{"formula": "hydroxylated monoclinic HfO2(-111), with 2.3 terminal OH and 2.3 bridging OH per nm², after adding 3.1 HF per nm²", "case": "one impact of a neutral 25 eV Ar atom, incident along the normal, on a line that passes 0.31 Å from Hf 2.1 Å below the top and 1.68 Å from O 1.6 Å below the top, slab at 0 K, depths below the host's highest atom, negative above it", "xc": "r²SCAN molecular dynamics", "remark": "one trajectory, not a mean", "slab KE at t = 39.6 fs [eV]": 10.65, "slab KE at t = 48.6 fs [eV]": 8.55, "slab KE at t = 57.6 fs [eV]": 6.48, "slab KE at t = 66.6 fs [eV]": 4.95, "slab KE at t = 75.6 fs [eV]": 4.96, "slab KE at t = 84.6 fs [eV]": 5.29}
{"formula": "beta-gallium oxide", "sg": "C2/m, #12", "case": "Li-for-Ga substitution next to a Fe-for-Ga substitution, charge 0, spin 5/2, on the Ga site with 4 O at a mean 1.84 Å and the Ga site with 6 O at a mean 2.00 Å, about C1 symmetry, nucleus: Ga with 6 O at 1.92 to 2.09 Å, 5.61 Å from the atom with the most spin", "xc": "DD-PBE0 on HSE06 geometries", "⁶⁹Ga quadrupole coupling constant [MHz]": 13.7, "Voronoi spin population of the atom [electrons]": -0.006}